{"formula": "magnesium hexafluorotitanate", "sg": "R-3", "xc": "an independent-particle absorption spectrum (r2SCAN, shifted to HSE06's gap)", "birefringence Δn at 589 nm": 0.001, "n(589 nm)": 1.52, "computed energy of the absorption threshold above the fundamental gap [eV]": 0.02}